First-principles data

1. a-InGaZnO₄, O atom (neighbours Zn at 1.94 Å (which has 4 O), Zn at 1.95 Å (4 O), In at 2.11 Å (5 O), Zn at 2.33 Å (5 O)), defect-free, quenched sample 1, 1 eV broadening, energy scale calibrated to ZnO's measured peak: r²SCAN with half a core hole (remark: such values missed their lab check; a learned potential made the glass) O K-edge absorption threshold (taken at a cross-section of 0.25 Mb) 531.70 eV, spectral centroid Ec of the oxygen K-edge absorption in the range 528 to 548 eV 538.44 eV, E_peak (O K-edge XAS, peak 1 of 3) 535.0 eV, absorption peak position E_peak at the O K edge (peak 2 of 3) 542.5 eV, O K-edge XAS peak energy E_peak (3rd of 3) 545.8 eV